[HSE06] HfO2 [Pca21], Ta on Hf's site next to Y on Hf's site, charge -1, spin 1/2, about C1 symmetry, nucleus: O with 3 Hf at 2.13 to 2.25 Å and 1 Ta at 2.14 Å, 2.14 Å from the atom with the most spin (remark: the electron may be partly the host's own; the sign means little, as η is near 1): electric quadrupole interaction constant eQV_zz/h of O-17 = 1.02 MHz, quadrupolar asymmetry parameter ηQ = 0.96